First-principles data

gittinsite (CaZrSi<sub>2</sub>O<sub>7</sub>)
functional: r2SCAN
hole effective mass m<sub>h</sub>* at 26° from [100]: 2.3 mₑ
m<sub>h</sub>* (∥ b): 5.7 mₑ
m<sub>h</sub>* (26° from c*): 6.0 mₑ

YbInBr<sub>3</sub> [Cmcm, orthorhombic]
functional: r²SCAN+rVV10
formation energy: -1.61 eV/atom

Mg<sub>5</sub>TiPd<sub>6</sub> [Cmmm, orthorhombic]
functional: r2SCAN
remark: metallic, and in good metals electrons carry most of the heat
ratio of bulk modulus to shear modulus: 3.75
longitudinal wave velocity: 4.59 km/s
shear wave velocity: 2.03 km/s
mean sound speed: 2.30 km/s
Debye temperature T<sub>D</sub>: 273 K
minimum lattice thermal conductivity: 0.77 W/(m·K)

Mn<sub>3</sub>Sn [Fm-3m, cubic]
functional: r2SCAN
net magnetization: 0.84 μ_B/atom

Sn<sub>3</sub>Te<sub>2</sub>Se [Immm, orthorhombic]
functional: r²SCAN+rVV10
Im ε<sub>inter</sub> at ħω = 0.5 eV: 14
Im ε<sub>inter</sub> at ħω = 0.75 eV: 24
Im ε<sub>inter</sub> at ħω = 1 eV: 39
Im ε<sub>inter</sub> at ħω = 1.25 eV: 52
Im ε<sub>inter</sub> at ħω = 1.5 eV: 55
Im ε<sub>inter</sub> at ħω = 2 eV: 52

RaSrHfSnO6 [F-43m]
functional: r²SCAN with spin–orbit coupling
valence-band split-off energy: 0.018 eV
valence-band spin splitting Δ<sub>v</sub>: 0.00 meV
conduction-band spin splitting: 0.00 meV

AgSbSeS [R3m, rhombohedral]
functional: r²SCAN with spin–orbit coupling
valence-band spin splitting Δ<sub>v</sub>: 46 meV
conduction-band spin splitting: 20 meV
CB spin-splitting coefficient α: 0.22 eV Å

Ba<sub>2</sub>Ag<sub>5</sub>BiS<sub>6</sub> [C2/m, monoclinic]
functional: r2SCAN
atomic volume: 23.7 Å^3/atom

C<sub>7</sub>H<sub>7</sub>ClCuNO<sub>2</sub> [P2<sub>1</sub>/c, monoclinic]
functional: r²SCAN+rVV10
m<sub>e</sub>*: 9.60 mₑ

V<sub>12</sub>WGe<sub>3</sub> [Pmmm, orthorhombic]
functional: r2SCAN
Ge 4p PDOS per atom integrated over occupied states: 3.3
normalized first moment of the occupied Ge 4p projected density of states about E<sub>F</sub>: -3.65 eV

LaNi<sub>5</sub>Si<sub>2</sub> [Immm, orthorhombic]
functional: r2SCAN
average Bader volume of La: 19.6 Å³
average Bader volume of Ni: 13.3 Å³
average Bader volume of Si: 12.4 Å³

MgHfSb [P4/nmm, tetragonal]
functional: r2SCAN
Im ε<sub>inter</sub> at ħω = 0.5 eV: 2.4
Im ε<sub>inter</sub> at ħω = 0.75 eV: 3.2
Im ε<sub>inter</sub> at ħω = 1 eV: 3.3
Im ε<sub>inter</sub> at ħω = 1.25 eV: 3.8
Im ε<sub>inter</sub> at ħω = 1.5 eV: 6.0
Im ε<sub>inter</sub> at ħω = 2 eV: 15

V<sub>4</sub>SnC<sub>2</sub>As [P-6m2, hexagonal]
functional: r2SCAN
real dielectric function ε<sub>1</sub>(633 nm): -0.02
imaginary dielectric function ε<sub>2</sub>(633 nm): 17

Ni4Ge3Si [Pm]
functional: r2SCAN
d<sub>NN</sub>(Ni–Si): 2.26 Å
d<sub>NN</sub>(Ni–Ge): 2.32 Å

Hf<sub>3</sub>Rh<sub>2</sub>Pd [P4/mmm, tetragonal]
functional: r2SCAN
density of states at the Fermi energy including spin-orbit interaction: 0.81 per eV per atom

Ti4MoAu3 [P4/mmm]
functional: r2SCAN
Ti 3d partial density of states at the Fermi level per eV per Ti atom: 1.16
Mo 4d partial density of states at the Fermi level per eV per Mo atom: 0.60
Au 5d partial density of states at the Fermi level per eV per Au atom: 0.13